DFT results

MgLaZnIn2 (I-4m2); MS0 (remark: doubtful: it includes the strain energy of another functional's geometry); formation enthalpy -0.43 eV/atom
Zr2Pd4ZnAl (P-3m1), In substituting for Pd (next to 4 Pd, 3 Zn and 4 Zr), 1 in 16; BLYP; N(E) within ~0.4 eV of E_F 0.603 states/eV per atom
scheelite-type CaMoO4, P substituting for O, sublattice concentration 1/16; PBEsol; net magnetic moment of the simulation cell (spin only) 1 μB; highest spin moment of any atom 0.309 μB
CaMg5La4 (P4/mmm, tetragonal); PBEsol; formation enthalpy -0.09 eV/atom
PbZrO3 (Imma, orthorhombic), neutral O interstitial, supercell of 30 atoms; r2SCAN; net magnetic moment of the simulation cell (spin only) 2 μB; highest spin moment of any atom 1.074 μB
Mo2Co3Si4 (Imm2); r2SCAN; unit cell dimension a 3.846 angstrom; b-axis length 11.59 angstrom; lattice parameter c 5.466 angstrom; crystallographic density D_x 6.556 g/cm³; mean distance to the closest neighbouring atom 2.340 angstrom; shortest interatomic distance 2.322 angstrom
KCuHfS3 (Cmcm, orthorhombic), Ti substituting for Hf, sublattice concentration 1/6; r2SCAN; unit cell dimension a 3.706 angstrom; b-axis length 14.11 angstrom; lattice parameter c 9.713 angstrom; mean dopant-site bond length (CN = 6) 2.509 angstrom; ΔV/V (per-atom volumes) -0.913 %
Ba4Mg3Ag (P4/mmm), (110) surface, 8.9 Å film; MACE-MPA-0 (machine-learned potential); surface energy per unit area 0.35 J/m^2
TlIn3Cu2Cl4Br4 (Amm2); r2SCAN; N(E) within ~0.4 eV of E_F 0.450 states/eV per atom
Ag2In5Sn (Cm, monoclinic), (010) facet, 4.8 Å thick film; optPBE-vdW (remark: doubtful); N(E) within ~0.2 eV of E_F 0.412 states/eV per atom
Hf3TiS4Se4, sheet; EV93; electron affinity χ 4.95 eV
Ti5B6 (Cmmm, orthorhombic), Zr substituting for Ti (site 3 of 3), sublattice concentration 1/20; r2SCAN+SOC; N(E) within ~0.4 eV of E_F 0.447 states/eV per atom